Computed values

WMo2ReS8 [P3m1], +2% biaxial strain in the (0001) plane, other dimensions held by optB88-vdW → net magnetization 0.04 μB/atom